First-principles data

Within r2SCAN meta-GGA, ordered NiGa0.5Al1.5O4 in P4122, No. 91 is found to have a shear strain at maximum shear stress of 24 % and an ideal strength τ_max for (001)[100] shear of 30.2 GPa.
Within r2SCAN meta-GGA, Mg2Hf3Ta2N8H2 in Fmmm, No. 69 is found to have a shear strain at maximum shear stress of 30 % and an ideal strength τ_max for (001)[100] shear of 35.5 GPa.
Within r2SCAN meta-GGA, Ir2OsO6 in Pnnm, No. 58 is found to have a shear strain at maximum shear stress of 35 % and an ideal strength τ_max for (001)[100] shear of 38.3 GPa.